First-principles data

* silicon, interstitial N (N_i), in its lowest form at each charge: DFT-HSE06 relaxation volume ΔV_rel of the -1 charge state, Fermi energy at the valence band edge 10.2 Å^3, relaxation volume in charge state -1 with the Fermi level at the conduction band minimum 13.0 Å^3, minimum dE_f/dε over defect orientations for biaxial tensile strain in the (001) plane, q = -1, E_F at the VBM -79 meV/%, (dE_f/dε_∥)_max over orientations, (001) biaxial strain, tension positive, q = -1, E_F = E_VBM -76 meV/%, rate of change of the formation energy with uniaxial-stress tensile strain along [110], q = -1, Fermi energy at the valence band edge, lowest value over orientations -98 meV/%, max ∂E_form/∂ε for [110] uniaxial stress, tension positive, maximum taken over orientations, charge state q = -1, ε_F = VBM 24 meV/%